DFT results

When the (10-11) surface of BaSr2O3 (P-3m1) (ending in half a plane of Ba over O) is calculated with DFT (r2SCAN), the Δz of surface Ba (positive away from the slab center) is 0.28 angstrom. When the Te_Cd defect in ordered Cd0.5Zn0.5Te (Cm, #8) (Wyckoff position 2a (0.24, 0, 0.74)) is calculated with hybrid DFT (HSE06) (remark: further charges may be stable), the ε(2+/+) − Ev is 0.10 eV, the Ec − ε(2+/+) is 1.73 eV, the ε(+/0) − Ev is 0.39 eV, the Ec − ε(+/0) is 1.44 eV, the ε(0/2-) − Ev is 1.47 eV and the Ec − ε(0/2-) is 0.36 eV. When the Vac_N defect in strontium thiocyanate (Sr(SCN)2) (C2/c, #15) is calculated with r2SCAN with HSE06 band edges (remark: further charges may be stable), the ε(+/0) − Ev is 2.14 eV, the Ec − ε(+/0) is 2.87 eV, the ε(0/2-) − Ev is 3.50 eV, the Ec − ε(0/2-) is 1.51 eV, the ε(2-/3-) − Ev is 4.71 eV and the Ec − ε(2-/3-) is 0.29 eV. We ran hybrid DFT (HSE06) on the Li_Hg defect in wurtzite-stannite Cu2HgGeS4 and found that its ε(0/-) − Ev is 0.05 eV and its Ec − ε(0/-) is 1.13 eV. When YCu2(0 0 1) surface (Imma, #74) (outermost layer Y, subsurface 2 Cu) is calculated with DFT (r2SCAN), the surface energy is 1.58 J m-2. We ran DFT (r2SCAN) on tetravanadium heptoxide (V4O7) (P-1, #2) and found that its net magnetic moment μ is 0.55 μ_B/atom. When Ag(AsF6)F(0 1 1) surface (Pnma, #62) (outermost layer F, subsurface F) is calculated with DFT (r2SCAN), the scalar surface stress ½ Tr f (positive if tensile) is 0.2 N/m. When Al_i diffusion in germanium (Ge) (+1 charge state) is calculated with RPA+ on HSE06's orbitals (remark: HSE06's gap at that k-point is only 0.41 eV in one structure, and the RPA is unsure at small gaps; The program warned of gap_may_close), the energy barrier for migration in three dimensions is 1.11 eV. When the Vac_Y^{×} defect in YAgSi (P-62m, #189) (Y-rich limit) is calculated with DFT (r2SCAN), the formation energy of the unrelaxed defect is 4.25 eV and the net magnetic moment change Δμ is 0.0 Bohr magnetons. When a random solid solution of Ba0.619Pb0.381TiO3 (P4mm, #99) is calculated with DFT (r2SCAN), the heat of formation is -3.07 eV atom⁻¹. We ran hybrid DFT (HSE06) on the (0 1 0) surface of high-pressure clinoenstatite (magnesium metasilicate) (C2/c, #15) (outermost layer MgO2, subsurface MgSi2O2, from the bulk band edges) and found that its conduction band minimum below the vacuum level is 1.57 eV. We ran r2SCAN with HSE06 band edges on the Al_i defect in lanthanum aluminate (LaAlO3) (Cmcm, #63) (at the allowed chemical potentials that minimize its formation energy) (remark: further charges may be stable) and found that its midgap formation energy is -1.06 eV.